Simulation summary

## PbSe2 [#140]
HSE06 with spin–orbit coupling results
carrier concentration n = p in the undoped material at room temperature: 7.6e+18 cm⁻³
carrier concentration n = p in the undoped material at 600 K: 1.5e+19 cm⁻³
carrier concentration n = p in the undoped material at 900 K: 2.9e+19 cm⁻³

## CuBi2AgO2Se2 [#115]
r²SCAN with spin–orbit coupling results
remark: The undoped crystal's own electrons and holes change the coefficient by 10 μV/K or more up to 10¹⁹ per cm³ at 600 K and up to 10²⁰ at 900 K, and the second set's often at heavier doping and lower temperature too. Those values, of which some even have their sign reversed, hang on the gap, and on giving electrons and holes the same relaxation time. r2SCAN usually makes a gap too narrow. HSE06 gives these bands a gap of 0.83 eV
carrier concentration n = p in the undoped material at room temperature: 7.4e+15 cm⁻³
carrier concentration n = p in the undoped material at 600 K: 1.4e+18 cm⁻³
carrier concentration n = p in the undoped material at 900 K: 1.1e+19 cm⁻³

## AgInHfS4 [Imma]
r²SCAN with spin–orbit coupling results
remark: The undoped crystal's own electrons and holes change the coefficient by 10 μV/K or more up to 10¹⁸ per cm³ at 900 K, and the second set's often at heavier doping and lower temperature too. Those values hang on the gap, and on giving electrons and holes the same relaxation time. r2SCAN usually makes a gap too narrow. HSE06 gives these bands a gap of 1.55 eV
carrier concentration n = p in the undoped material at 600 K: 3.9e+15 cm⁻³
carrier concentration n = p in the undoped material at 900 K: 2.4e+17 cm⁻³

## HgCu2SiSeS3 [#8]
r²SCAN with spin–orbit coupling results
remark: The undoped crystal's own electrons and holes change the coefficient by 10 μV/K or more up to 10¹⁸ per cm³ at 600 K and up to 10¹⁹ at 900 K, and the second set's often at heavier doping and lower temperature too. Those values, of which some even have their sign reversed, hang on the gap, and on giving electrons and holes the same relaxation time. r2SCAN usually makes a gap too narrow. HSE06 gives these bands a gap of 1.39 eV
carrier concentration n = p in the undoped material at room temperature: 1.2e+14 cm⁻³
carrier concentration n = p in the undoped material at 600 K: 1.4e+17 cm⁻³
carrier concentration n = p in the undoped material at 900 K: 2.2e+18 cm⁻³

## Bi2Te3-type In2Te3
r²SCAN with spin–orbit coupling results
remark: The undoped crystal's own electrons and holes change the coefficient by 10 μV/K or more up to 10²¹ per cm³ at 300 K, up to 10²¹ at 600 K and up to 10²¹ at 900 K, and the second set's often at heavier doping and lower temperature too. Those values hang on the overlap, and on giving electrons and holes the same relaxation time. r2SCAN can close a real gap. HSE06 gives these bands no gap
carrier concentration n = p in the undoped material at room temperature: 7.6e+20 cm⁻³
carrier concentration n = p in the undoped material at 600 K: 7.9e+20 cm⁻³
carrier concentration n = p in the undoped material at 900 K: 8.5e+20 cm⁻³

## GeAsSe [#12]
HSE06 with spin–orbit coupling results
carrier concentration n = p in the undoped material at 600 K: 3.2e+15 cm⁻³
carrier concentration n = p in the undoped material at 900 K: 2e+17 cm⁻³

## orthorhombic SiAs2 [#55]
r²SCAN with spin–orbit coupling results
remark: The undoped crystal's own electrons and holes change the coefficient by 10 μV/K or more up to 10¹⁸ per cm³ at 900 K, and the second set's often at heavier doping and lower temperature too. Those values hang on the gap, and on giving electrons and holes the same relaxation time. r2SCAN usually makes a gap too narrow. HSE06 gives these bands a gap of 1.50 eV
carrier concentration n = p in the undoped material at 600 K: 5.7e+14 cm⁻³
carrier concentration n = p in the undoped material at 900 K: 6.7e+16 cm⁻³

## B2 IrAl [Pm-3m]
r²SCAN with spin–orbit coupling results
remark: The undoped crystal's own electrons and holes change the coefficient by 10 μV/K or more up to 10²¹ per cm³ at 300 K, up to 10²¹ at 600 K and up to 10²¹ at 900 K, and the second set's often at heavier doping and lower temperature too. Those values, of which some even have their sign reversed, hang on the overlap, and on giving electrons and holes the same relaxation time. HSE06 gives these bands no gap
carrier concentration n = p in the undoped material at room temperature: 2.1e+21 cm⁻³
carrier concentration n = p in the undoped material at 600 K: 2.1e+21 cm⁻³
carrier concentration n = p in the undoped material at 900 K: 2.2e+21 cm⁻³

## CuCoPtS4 [Imma]
HSE06 with spin–orbit coupling results
carrier concentration n = p in the undoped material at 600 K: 1.7e+15 cm⁻³
carrier concentration n = p in the undoped material at 900 K: 1.6e+17 cm⁻³

## SrCa2Te3 [P-3m1]
r²SCAN with spin–orbit coupling results
carrier concentration n = p in the undoped material at 900 K: 1.9e+15 cm⁻³

## Sb2Se3 [#167]
HSE06 with spin–orbit coupling results
carrier concentration n = p in the undoped material at room temperature: 2.9e+16 cm⁻³
carrier concentration n = p in the undoped material at 600 K: 1.8e+18 cm⁻³
carrier concentration n = p in the undoped material at 900 K: 9.7e+18 cm⁻³

## grumiplucite (HgBi2S4)
r²SCAN with spin–orbit coupling results
remark: The undoped crystal's own electrons and holes change the coefficient by 10 μV/K or more up to 10¹⁸ per cm³ at 900 K, and the second set's often at heavier doping and lower temperature too. Those values hang on the gap, and on giving electrons and holes the same relaxation time. r2SCAN usually makes a gap too narrow. HSE06 gives these bands a gap of 1.35 eV
carrier concentration n = p in the undoped material at 600 K: 2.6e+15 cm⁻³
carrier concentration n = p in the undoped material at 900 K: 1.9e+17 cm⁻³